Relaxed structures from a DFT study of these cases:
- Ti on Si's site with added H near the interface of nitrided SiO2 on the polar faces of 4H-SiC
- Ti on Si's site near the interface of nitrided SiO2 on the polar faces of 4H-SiC

They can include metastable forms and reference structures, such as a clean host or a free molecule. Learned potentials proposed many of the starting structures, and made any amorphous part.

A periodic cell (C83H4N13O62Si121Ti, charge -4, net moment 1 μB), relaxed in r2SCAN:
284
Lattice="11.0972 0 0 -0.4268 11.089 0 -0.4669 -0.38 26.8402" pbc="T T T"
C 8.057 0.705 0.483
C 1.99 2.062 0.727
C 3.262 7.279 0.719
C 0.199 7.951 0.713
N 4.92 1.439 0.845
C 10.111 2.951 0.802
C 6.329 6.491 0.778
N 5.369 9.461 0.791
C 1.198 5.054 0.875
N 8.346 8.794 0.913
N 2.451 10.248 0.95
N 10.546 10.959 0.899
N 7.079 3.572 0.984
N 4.169 4.304 0.974
N 9.235 5.824 1.004
Si 9.73 1.126 1.283
Si 3.726 2.609 1.35
Si 5.013 7.814 1.281
Si 1.994 8.58 1.339
Si 9.999 9.284 1.301
Si 6.937 10.156 1.322
Si 1.587 0.294 1.368
Si 6.619 1.663 1.403
Si 0.736 3.332 1.437
Si 8.721 4.122 1.431
Si 5.852 4.739 1.434
Si 2.927 5.519 1.44
Si 8.035 7.104 1.406
Si 4.329 10.809 1.41
Si -0.183 6.25 1.474
C 9.667 1.127 3.205
C 4.984 7.77 3.208
C 1.985 8.491 3.238
C 10.119 9.236 3.22
C 7.132 10.004 3.231
C 1.566 0.379 3.256
C 6.699 1.875 3.281
C 3.7 2.592 3.256
C 0.73 3.333 3.299
C 8.82 4.086 3.3
C 5.837 4.829 3.305
C 2.866 5.563 3.304
C -0.134 6.288 3.322
C 7.965 7.043 3.287
C 4.122 10.728 3.28
Si 6.272 0.139 3.824
Si 3.278 0.861 3.89
Si 0.283 1.596 3.881
Si 8.389 2.355 3.885
Si 5.424 3.092 3.9
Si 2.443 3.825 3.914
Si 10.527 4.562 3.918
Si 7.54 5.319 3.919
Si 4.573 6.062 3.907
Si 1.577 6.787 3.91
Si 9.67 7.54 3.906
Si 6.698 8.292 3.872
Si 3.699 9.011 3.868
Si 0.715 9.737 3.873
Si 8.825 10.474 3.852
C 6.268 0.135 5.778
C 3.281 0.873 5.788
C 0.289 1.605 5.776
C 8.405 2.35 5.783
C 5.42 3.095 5.789
C 2.435 3.832 5.797
C 10.531 4.572 5.796
C 7.542 5.321 5.807
C 4.566 6.061 5.803
C 1.574 6.785 5.802
C 9.674 7.533 5.794
C 6.681 8.277 5.786
C 3.702 8.999 5.782
C 0.719 9.733 5.774
C 8.829 10.481 5.763
Si 1.574 0.368 6.406
Si 9.678 1.112 6.396
Si 6.696 1.851 6.407
Si 3.723 2.598 6.406
Si 0.716 3.337 6.396
Si 8.818 4.08 6.405
Si 5.837 4.819 6.426
Si 2.863 5.558 6.423
Si -0.142 6.303 6.411
Si 7.964 7.048 6.422
Si 4.982 7.783 6.429
Si 1.998 8.509 6.422
Si 10.107 9.256 6.41
Si 7.113 10.004 6.408
Si 4.141 10.731 6.412
C 1.575 0.365 8.287
C 9.675 1.111 8.269
C 6.697 1.865 8.303
C 3.735 2.603 8.271
C 0.711 3.348 8.263
C 8.814 4.091 8.282
C 5.834 4.822 8.32
C 2.866 5.555 8.307
C -0.147 6.309 8.292
C 7.968 7.045 8.319
C 4.98 7.778 8.327
C 1.993 8.501 8.313
C 10.109 9.252 8.295
C 7.119 9.994 8.313
C 4.132 10.726 8.311
Si -0.14 -0.11 8.946
Si 7.975 0.634 8.942
Si 4.988 1.365 8.943
Si 2.025 2.106 8.86
Si 10.084 2.837 8.867
Si 7.118 3.59 8.938
Si 1.147 5.093 8.897
Si 9.254 5.806 8.934
Si 4.132 4.312 8.97
Si 6.259 6.546 8.954
Si 3.273 7.276 8.971
Si 0.282 8.028 8.952
Si 8.407 8.775 8.95
Si 5.409 9.502 8.971
Si 2.426 10.221 8.974
C 2.05 2.256 10.649
C 10.072 2.847 10.721
C 10.86 -0.121 10.782
C 7.958 0.648 10.842
C 5.001 1.372 10.831
C 7.128 3.601 10.839
C 1.139 5.136 10.767
C 9.258 5.805 10.84
C 2.488 10.113 10.822
C 4.15 4.311 10.883
C 6.268 6.543 10.854
C 3.276 7.241 10.883
C 0.267 8.027 10.867
C 8.406 8.765 10.851
C 5.418 9.491 10.875
Si 0.721 3.362 11.153
Si 9.702 1.13 11.427
Si 6.68 1.873 11.444
Si 8.854 4.065 11.432
Si 7.978 7.05 11.442
Si 3.667 2.54 11.51
Si 5.85 4.82 11.48
Si 2.845 5.521 11.49
Si -0.135 6.299 11.482
Si 4.977 7.76 11.495
Si 1.984 8.491 11.49
Si 10.117 9.309 11.471
Si 7.117 10.003 11.459
Si 4.086 10.745 11.498
Ti 1.631 0.509 11.637
H 3.216 0.907 12.201
C 0.749 3.284 12.892
C 9.721 1.17 13.341
C 6.678 1.885 13.331
C 8 7.057 13.32
C 8.898 4.052 13.361
C 5.91 4.837 13.406
C 2.817 5.509 13.438
C -0.136 6.251 13.445
C 4.969 7.717 13.432
C 1.961 8.492 13.413
C 10.125 9.311 13.416
C 7.127 10.009 13.361
C 4.16 10.689 13.427
C 3.702 2.666 13.469
C 1.558 0.42 13.87
Si 8.411 2.354 13.919
Si 2.213 3.745 13.917
Si -0.372 4.374 13.889
Si 7.659 5.329 13.924
Si 8.825 10.554 13.946
Si 6.267 0.149 13.967
Si 3.324 0.895 14.047
Si 0.355 1.815 13.984
Si 5.43 3.141 14.014
Si 9.68 7.584 13.961
Si 6.698 8.266 13.975
Si 3.686 8.977 13.961
Si 4.549 5.961 14.051
Si 1.558 6.727 14.08
Si 0.716 9.762 14.164
C 0.709 3.366 15.215
H 6.716 8.255 15.461
O 8.429 2.201 15.575
O 7.928 5.437 15.558
O 3.495 8.872 15.598
O 8.608 10.734 15.603
N 6.364 0.407 15.725
O 3.728 0.991 15.699
O 4.555 5.676 15.711
N 9.515 7.74 15.696
N 5.463 3.117 15.793
N 1.612 6.728 15.89
N 0.746 9.346 15.915
Si 7.982 0.759 16.189
Si 5.137 1.477 16.317
H 0.68 3.374 16.305
Si 2.14 8.358 16.319
Si 8.972 6.295 16.439
Si 5.025 4.493 16.731
Si -0.616 8.713 16.747
O 10.318 5.401 16.768
Si 0.592 6.2 17.198
O 7.992 0.877 17.779
O 3.919 3.922 17.832
O 6.101 5.18 17.758
O 8.211 6.768 17.766
O 0.009 7.616 17.791
O 2.62 8.293 17.853
O 9.744 9.627 17.878
O 5.006 1.54 17.954
Si 6.862 6.364 18.531
O 1.147 5.605 18.64
Si 4.02 2.577 18.738
O 5.944 7.695 18.691
O 0.275 0.63 18.812
O 2.544 1.934 18.901
Si 10.005 10.453 19.229
Si 7.637 0.397 19.263
O 2.053 10.369 19.304
O 6.04 10.353 19.311
Si 2.474 8.808 19.354
Si 1.736 0.703 19.513
Si 5.538 8.858 19.741
O 9.01 -0.227 19.815
O 7.413 5.852 19.959
Si 0.67 6.358 20.034
O 3.949 8.801 20.014
O 7.39 1.743 20.12
O 10.124 6.224 20.132
O 1.442 7.81 20.124
O 4.574 2.808 20.234
O -0.368 9.807 20.569
O 8.894 3.902 20.835
Si 8.784 5.534 20.76
O 1.466 0.848 21.12
O 6.242 8.468 21.134
Si 7.889 2.719 21.324
O 1.161 5.635 21.405
Si 5.097 2.615 21.748
Si 0.232 10.693 21.818
O 6.518 3.395 21.882
O 5.432 1.078 22.151
O 8.562 6.12 22.235
O 7.622 10.423 22.153
O 8.633 1.849 22.465
Si 6.621 9.215 22.504
O 10.541 0.113 22.723
O 3.957 3.114 22.757
O 1.274 9.933 22.793
Si 8.979 0.352 22.991
Si 1.264 5.786 23.014
O 5.319 9.819 23.23
O 2.308 6.936 23.442
O 7.341 8.156 23.437
Si 5.3 0.248 23.547
Si 7.72 6.599 23.513
O 1.817 4.378 23.551
O 6.388 5.697 23.665
O -0.13 6.132 23.732
O 3.736 0.233 23.871
Si 3.164 3.66 24.055
Si 2.044 10.376 24.169
O 8.65 0.029 24.542
O 4.57 7.307 24.608
O 6.186 0.873 24.751
O 4.192 4.677 24.764
Si 5.283 5.866 24.835
O 8.626 6.535 24.819
Si 2.982 7.524 24.794
O 2.577 9.064 24.905
O 1.494 0.148 25.101
O 2.625 2.528 25.061
Si 10.118 6.055 25.125
O -0.061 2.168 25.2
O 8.285 2.389 25.296
O 9.984 4.469 25.441
Si 7.646 0.879 25.535
Si 1.402 1.655 25.713
Si 9.729 2.917 25.841
O 2.538 6.7 26.113
O -0.289 7.152 26.118
O 6.103 5.892 26.201
H 0.783 4.681 26.625

A periodic cell (C83H4N13O62Si121Ti, charge -3), relaxed in r2SCAN:
284
Lattice="11.0972 0 0 -0.4268 11.089 0 -0.4669 -0.38 26.8402" pbc="T T T"
C 7.984 0.702 0.536
C 2.014 2.063 0.711
C 3.283 7.292 0.697
C 0.205 7.952 0.685
C 10.12 2.949 0.794
C 6.337 6.525 0.758
N 4.999 1.388 0.905
C 1.212 5.06 0.858
N 8.366 8.795 0.882
N 5.396 9.568 0.854
N 2.446 10.251 0.929
N 10.539 10.974 0.891
N 7.082 3.612 0.955
N 4.185 4.291 0.967
N 9.249 5.828 0.99
Si 9.72 1.147 1.308
Si 5.02 7.861 1.283
Si 1.989 8.553 1.333
Si 10.043 9.291 1.3
Si 7.09 10.021 1.256
Si 1.573 0.324 1.37
Si 6.679 1.9 1.352
Si 3.751 2.588 1.364
Si 0.753 3.339 1.423
Si 8.766 4.137 1.435
Si 5.839 4.784 1.436
Si 2.937 5.524 1.43
Si 8.049 7.083 1.406
Si 4.138 10.768 1.368
Si -0.16 6.251 1.469
C 1.574 0.385 3.245
C 9.677 1.137 3.206
C 6.704 1.864 3.237
C 4.988 7.779 3.196
C 1.988 8.503 3.227
C 10.122 9.239 3.204
C 7.125 10.037 3.178
C 4.139 10.739 3.248
C 3.708 2.596 3.251
C 0.741 3.338 3.287
C 8.825 4.094 3.295
C 5.85 4.836 3.295
C 2.875 5.571 3.291
C -0.126 6.293 3.314
C 7.971 7.062 3.273
Si 8.839 10.487 3.844
Si 6.273 0.147 3.866
Si 3.283 0.874 3.88
Si 0.297 1.602 3.882
Si 8.403 2.36 3.875
Si 5.423 3.099 3.892
Si 2.454 3.835 3.91
Si 10.539 4.569 3.913
Si 7.552 5.335 3.912
Si 4.579 6.065 3.903
Si 1.585 6.793 3.899
Si 9.682 7.544 3.899
Si 6.702 8.304 3.859
Si 3.706 9.016 3.862
Si 0.716 9.748 3.868
C 8.84 10.486 5.748
C 6.281 0.144 5.772
C 3.295 0.879 5.777
C 0.304 1.613 5.771
C 8.416 2.358 5.77
C 5.439 3.101 5.775
C 2.451 3.84 5.79
C 10.55 4.576 5.79
C 7.559 5.33 5.795
C 4.581 6.07 5.792
C 1.59 6.795 5.792
C 9.691 7.538 5.783
C 6.698 8.289 5.766
C 3.715 9.01 5.769
C 0.73 9.741 5.766
Si 1.585 0.376 6.4
Si 9.692 1.119 6.389
Si 6.711 1.866 6.407
Si 3.735 2.605 6.4
Si 0.735 3.343 6.401
Si 8.835 4.089 6.4
Si 5.854 4.83 6.417
Si 2.876 5.567 6.418
Si -0.125 6.308 6.408
Si 7.982 7.055 6.414
Si 4.997 7.791 6.418
Si 2.009 8.52 6.419
Si 10.12 9.261 6.404
Si 7.132 10.005 6.403
Si 4.145 10.737 6.409
C 1.584 0.377 8.279
C 9.684 1.118 8.262
C 6.705 1.871 8.295
C 3.742 2.612 8.267
C 0.729 3.35 8.271
C 8.828 4.096 8.273
C 5.849 4.829 8.306
C 2.875 5.566 8.3
C -0.131 6.314 8.287
C 7.981 7.052 8.306
C 4.992 7.786 8.31
C 2.006 8.52 8.313
C 10.119 9.261 8.287
C 7.128 10 8.298
C 4.14 10.735 8.303
Si -0.129 -0.1 8.931
Si 7.983 0.638 8.931
Si 4.995 1.373 8.936
Si 2.037 2.109 8.874
Si 10.098 2.846 8.871
Si 7.133 3.598 8.934
Si 1.159 5.093 8.906
Si 9.268 5.812 8.932
Si 6.273 6.554 8.943
Si 0.294 8.032 8.949
Si 8.418 8.78 8.943
Si 4.145 4.327 8.952
Si 3.284 7.289 8.962
Si 5.418 9.506 8.954
Si 2.43 10.244 8.975
C 2.073 2.206 10.682
C 10.082 2.85 10.719
C 10.883 -0.111 10.783
C 7.962 0.644 10.819
C 4.989 1.375 10.83
C 7.141 3.604 10.83
C 1.152 5.116 10.775
C 9.272 5.809 10.832
C 6.279 6.552 10.839
C 8.416 8.775 10.838
C 2.461 10.196 10.848
C 4.162 4.335 10.861
C 3.28 7.268 10.864
C 0.281 8.029 10.854
C 5.421 9.493 10.854
Si 0.726 3.34 11.208
Si 9.684 1.15 11.436
Si 6.69 1.877 11.438
Si 8.873 4.071 11.447
Si 7.993 7.051 11.438
Si 3.7 2.598 11.468
Si 5.871 4.83 11.475
Si 2.851 5.544 11.486
Si -0.121 6.296 11.487
Si 4.985 7.76 11.488
Si 1.984 8.517 11.489
Si 10.132 9.298 11.475
Si 7.124 10.004 11.451
Si 4.117 10.738 11.472
Ti 1.534 0.507 11.676
C 0.737 3.209 12.943
C 9.714 1.155 13.309
C 6.688 1.884 13.313
C 8.01 7.055 13.309
C 7.12 10 13.339
C 3.699 2.607 13.398
C 8.921 4.051 13.373
C 5.915 4.831 13.391
C 2.84 5.501 13.404
C -0.119 6.252 13.43
C 4.978 7.719 13.414
C 1.978 8.477 13.392
C 10.136 9.314 13.403
C 4.151 10.709 13.383
C 1.629 0.405 13.754
Si 6.27 0.153 13.946
Si 8.431 2.341 13.905
Si 2.223 3.74 13.901
Si -0.323 4.37 13.911
Si 7.673 5.324 13.921
Si 3.694 8.978 13.939
Si 8.818 10.557 13.933
Si 5.431 3.125 13.982
Si 4.555 5.96 14.033
Si 9.695 7.583 13.951
Si 6.707 8.264 13.963
Si 3.345 0.881 14.074
Si 1.578 6.712 14.069
Si 0.745 9.751 14.13
Si 0.343 1.761 14.264
C 0.868 3.544 15.25
H 6.718 8.254 15.447
H -0.085 1.114 15.558
O 8.41 2.184 15.559
O 7.924 5.455 15.553
O 3.504 8.899 15.574
O 8.544 10.689 15.582
N 6.341 0.407 15.703
O 3.709 0.984 15.7
O 4.559 5.686 15.691
N 9.524 7.754 15.68
N 5.426 3.117 15.76
N 1.632 6.748 15.871
N 0.76 9.368 15.88
Si 7.966 0.744 16.176
Si 5.129 1.48 16.308
H 0.905 3.637 16.338
Si 2.151 8.379 16.3
Si 8.97 6.316 16.431
Si 5.016 4.498 16.712
Si -0.6 8.732 16.722
O 10.311 5.422 16.76
Si 0.602 6.205 17.169
O 6.104 5.176 17.733
O 7.964 0.864 17.768
O 3.917 3.928 17.821
O 8.201 6.794 17.752
O 0.034 7.632 17.759
O 2.632 8.336 17.835
O 4.994 1.546 17.94
O 9.769 9.645 17.858
Si 6.86 6.359 18.515
O 1.155 5.613 18.617
Si 4.018 2.588 18.734
O 5.932 7.68 18.697
O 0.268 0.649 18.837
O 2.546 1.949 18.93
Si 10.007 10.457 19.22
Si 7.632 0.385 19.256
Si 2.471 8.822 19.343
O 6.03 10.347 19.316
O 2.05 10.383 19.319
Si 1.731 0.716 19.532
Si 5.529 8.849 19.739
O 9.001 -0.252 19.801
O 7.42 5.824 19.934
Si 0.673 6.362 20.008
O 3.941 8.799 20.017
O 7.407 1.73 20.127
O 10.128 6.218 20.116
O 1.438 7.816 20.103
O 4.598 2.823 20.223
O -0.379 9.804 20.569
Si 8.79 5.525 20.742
O 8.91 3.894 20.849
O 1.456 0.846 21.143
O 6.234 8.459 21.136
Si 7.906 2.707 21.328
O 1.168 5.642 21.385
Si 5.111 2.617 21.735
Si 0.22 10.682 21.819
O 6.535 3.384 21.891
O 5.431 1.074 22.14
O 8.557 6.129 22.213
O 7.613 10.419 22.164
O 8.639 1.839 22.486
Si 6.612 9.208 22.501
O 10.535 0.082 22.751
O 3.975 3.116 22.753
O 1.261 9.913 22.794
Si 8.976 0.338 23.003
Si 1.271 5.784 22.989
O 5.312 9.815 23.235
O 2.315 6.933 23.433
O 7.33 8.153 23.445
Si 5.285 0.244 23.528
O 1.824 4.378 23.534
Si 7.719 6.598 23.493
O 6.385 5.695 23.657
O -0.122 6.123 23.721
O 3.722 0.231 23.856
Si 3.17 3.661 24.038
Si 2.036 10.368 24.155
O 8.629 0.014 24.563
O 4.573 7.313 24.632
O 6.156 0.871 24.754
O 4.189 4.68 24.766
Si 5.283 5.865 24.824
O 8.626 6.524 24.802
Si 2.979 7.524 24.78
O 2.58 9.065 24.909
O 1.501 0.14 25.108
O 2.627 2.531 25.051
Si 10.118 6.045 25.102
O -0.068 2.148 25.187
O 8.271 2.367 25.33
O 9.98 4.459 25.435
Si 7.609 0.864 25.527
Si 1.405 1.655 25.692
Si 9.732 2.907 25.83
O 2.53 6.706 26.106
O -0.295 7.15 26.102
O 6.112 5.89 26.194
H 0.795 4.687 26.608

A periodic cell (C83H4N13O62Si121Ti, charge -3), relaxed in r2SCAN:
284
Lattice="11.0972 0 0 -0.4268 11.089 0 -0.4669 -0.38 26.8402" pbc="T T T"
C 7.985 0.706 0.542
C 2.017 2.068 0.715
C 3.285 7.296 0.703
C 0.205 7.958 0.692
C 10.12 2.953 0.798
C 6.339 6.531 0.764
N 5.001 1.391 0.911
C 1.212 5.064 0.863
N 8.365 8.799 0.885
N 5.396 9.573 0.859
N 2.445 10.254 0.936
N 10.541 10.976 0.896
N 7.082 3.618 0.958
N 4.187 4.295 0.971
N 9.251 5.833 0.997
Si 9.724 1.15 1.317
Si 5.022 7.865 1.291
Si 1.99 8.556 1.34
Si 10.041 9.295 1.304
Si 7.092 10.022 1.261
Si 1.576 0.333 1.375
Si 6.68 1.908 1.356
Si 3.752 2.592 1.368
Si 0.754 3.341 1.428
Si 8.766 4.142 1.438
Si 5.839 4.79 1.442
Si 2.938 5.528 1.436
Si 8.05 7.088 1.413
Si 4.136 10.773 1.374
Si -0.158 6.259 1.476
C 1.575 0.39 3.25
C 9.677 1.142 3.212
C 6.703 1.87 3.24
C 4.989 7.783 3.203
C 1.989 8.508 3.232
C 10.123 9.245 3.208
C 7.127 10.04 3.183
C 3.708 2.601 3.256
C 0.741 3.343 3.291
C 8.826 4.099 3.298
C 5.853 4.841 3.3
C 2.877 5.575 3.296
C -0.124 6.299 3.319
C 7.972 7.068 3.28
C 4.142 10.743 3.252
Si 8.839 10.495 3.85
Si 6.275 0.153 3.872
Si 3.285 0.878 3.884
Si 0.296 1.608 3.884
Si 8.402 2.366 3.879
Si 5.422 3.105 3.899
Si 2.454 3.841 3.916
Si 10.539 4.575 3.92
Si 7.554 5.341 3.92
Si 4.58 6.07 3.91
Si 1.586 6.796 3.903
Si 9.683 7.548 3.905
Si 6.7 8.31 3.866
Si 3.707 9.021 3.868
Si 0.717 9.754 3.877
C 6.283 0.152 5.774
C 3.293 0.885 5.78
C 0.301 1.62 5.772
C 8.411 2.368 5.771
C 5.435 3.108 5.782
C 2.447 3.846 5.795
C 10.544 4.584 5.793
C 7.555 5.34 5.802
C 4.579 6.077 5.797
C 1.588 6.8 5.795
C 9.688 7.548 5.79
C 6.696 8.297 5.774
C 3.713 9.016 5.773
C 0.729 9.746 5.77
C 8.838 10.494 5.752
Si 1.584 0.382 6.402
Si 9.688 1.129 6.388
Si 6.71 1.874 6.413
Si 3.732 2.612 6.407
Si 0.73 3.349 6.402
Si 8.831 4.098 6.405
Si 5.851 4.837 6.426
Si 2.874 5.573 6.423
Si -0.128 6.315 6.411
Si 7.98 7.064 6.423
Si 4.995 7.798 6.427
Si 2.008 8.521 6.423
Si 10.119 9.269 6.413
Si 7.133 10.013 6.412
Si 4.149 10.745 6.408
C 1.588 0.379 8.279
C 9.682 1.129 8.255
C 6.706 1.878 8.303
C 3.742 2.616 8.274
C 0.727 3.356 8.27
C 8.824 4.105 8.278
C 5.846 4.835 8.315
C 2.877 5.571 8.303
C -0.133 6.32 8.286
C 7.981 7.061 8.315
C 4.992 7.792 8.32
C 2.007 8.517 8.312
C 10.121 9.27 8.296
C 7.133 10.009 8.307
C 4.154 10.742 8.294
Si -0.133 -0.086 8.933
Si 7.987 0.647 8.943
Si 4.996 1.379 8.942
Si 2.035 2.111 8.879
Si 10.095 2.853 8.867
Si 7.13 3.605 8.94
Si 1.159 5.103 8.902
Si 9.267 5.82 8.936
Si 2.45 10.24 8.948
Si 4.142 4.331 8.963
Si 6.273 6.561 8.955
Si 3.285 7.291 8.978
Si 0.294 8.036 8.956
Si 8.422 8.788 8.962
Si 5.426 9.513 8.962
C 2.063 2.188 10.68
C 10.082 2.858 10.718
C 10.857 -0.084 10.771
C 7.964 0.657 10.839
C 4.993 1.379 10.839
C 7.136 3.611 10.836
C 1.154 5.122 10.767
C 9.268 5.813 10.839
C 2.545 10.153 10.798
C 4.157 4.331 10.874
C 6.279 6.557 10.85
C 3.277 7.266 10.881
C 0.279 8.012 10.853
C 8.431 8.782 10.853
C 5.44 9.497 10.866
Si 0.74 3.337 11.158
Si 9.7 1.16 11.431
Si 6.686 1.885 11.446
Si 8.864 4.077 11.437
Si 7.993 7.065 11.446
Si 3.675 2.582 11.477
Si 5.863 4.834 11.482
Si 2.846 5.544 11.493
Si -0.12 6.295 11.487
Si 4.98 7.765 11.496
Si 1.966 8.534 11.52
Si 10.175 9.325 11.509
Si 7.143 10.008 11.462
Si 4.145 10.742 11.483
Ti 1.62 0.358 11.638
H 0.748 9.864 12.19
C 0.742 3.307 12.894
C 9.721 1.177 13.344
C 6.678 1.892 13.327
C 7.994 7.057 13.322
C 3.684 2.617 13.413
C 8.9 4.058 13.362
C 5.904 4.836 13.403
C 2.826 5.5 13.438
C 4.974 7.726 13.43
C 1.987 8.456 13.434
C 10.078 9.301 13.444
C 7.113 10.019 13.36
C 4.132 10.712 13.399
C -0.131 6.258 13.452
C 1.576 0.444 13.814
Si 8.41 2.364 13.924
Si 2.216 3.741 13.909
Si -0.371 4.39 13.897
Si 7.657 5.33 13.928
Si 6.254 0.16 13.961
Si 0.356 1.838 13.974
Si 5.416 3.135 13.996
Si 9.668 7.582 13.976
Si 6.7 8.272 13.978
Si 3.689 8.978 13.966
Si 8.809 10.558 13.959
Si 3.32 0.895 14.078
Si 4.551 5.968 14.052
Si 1.571 6.719 14.093
Si 0.714 9.751 14.085
C 0.715 3.365 15.216
H 6.716 8.266 15.462
O 8.409 2.214 15.578
O 7.935 5.435 15.56
O 3.504 8.912 15.603
O 8.583 10.749 15.61
N 6.341 0.42 15.719
O 3.704 0.994 15.708
O 4.563 5.698 15.711
N 9.511 7.736 15.707
N 5.421 3.123 15.774
N 1.628 6.745 15.896
N 0.739 9.367 15.879
Si 7.959 0.772 16.195
Si 5.12 1.488 16.32
H 0.693 3.364 16.306
Si 2.134 8.396 16.306
Si 8.981 6.289 16.447
Si 5.013 4.504 16.728
Si -0.609 8.727 16.731
O 10.335 5.405 16.767
Si 0.603 6.218 17.198
O 7.959 0.891 17.785
O 3.906 3.934 17.83
O 6.1 5.17 17.756
O 8.222 6.746 17.779
O 0.016 7.633 17.784
O 2.603 8.352 17.847
O 9.748 9.639 17.867
O 4.988 1.553 17.953
Si 6.867 6.348 18.535
O 1.157 5.62 18.64
Si 4.014 2.597 18.747
O 5.958 7.684 18.698
O 0.287 0.63 18.818
O 2.543 1.956 18.947
Si 10.008 10.456 19.222
Si 7.634 0.399 19.272
O 6.042 10.349 19.326
Si 2.475 8.825 19.36
O 2.072 10.392 19.366
Si 1.734 0.718 19.546
Si 5.542 8.848 19.742
O 9.013 -0.222 19.811
O 7.413 5.824 19.963
Si 0.673 6.369 20.03
O 3.954 8.785 20.012
O 7.4 1.739 20.146
O 10.128 6.223 20.136
O 1.442 7.821 20.125
O 4.599 2.837 20.233
O -0.38 9.805 20.572
Si 8.79 5.53 20.763
O 8.911 3.899 20.87
O 1.428 0.861 21.149
O 6.24 8.457 21.142
Si 7.904 2.714 21.347
O 1.167 5.642 21.402
Si 5.109 2.627 21.745
Si 0.212 10.684 21.825
O 6.533 3.391 21.91
O 5.426 1.082 22.146
O 8.562 6.139 22.233
O 7.605 10.426 22.168
O 8.64 1.842 22.5
Si 6.608 9.212 22.507
O 10.527 0.071 22.762
O 3.969 3.124 22.76
O 1.263 9.921 22.794
Si 8.97 0.338 23.013
Si 1.269 5.789 23.005
O 5.305 9.819 23.235
O 2.315 6.938 23.441
Si 5.281 0.249 23.532
Si 7.719 6.608 23.508
O 7.327 8.163 23.457
O 1.821 4.384 23.553
O 6.386 5.704 23.665
O -0.124 6.131 23.733
O 3.719 0.238 23.862
Si 3.169 3.667 24.049
Si 2.034 10.374 24.159
O 8.623 0.011 24.571
O 4.573 7.32 24.638
O 6.154 0.873 24.759
O 4.191 4.686 24.774
Si 5.283 5.872 24.831
O 8.624 6.536 24.819
Si 2.98 7.531 24.787
O 2.578 9.071 24.913
O 1.497 0.145 25.111
O 2.63 2.533 25.059
Si 10.116 6.052 25.114
O -0.068 2.154 25.191
O 8.271 2.366 25.335
O 9.975 4.464 25.439
Si 7.606 0.865 25.534
Si 1.405 1.66 25.698
Si 9.731 2.911 25.835
O 2.533 6.711 26.112
O -0.291 7.155 26.111
O 6.113 5.897 26.2
H 0.794 4.691 26.614
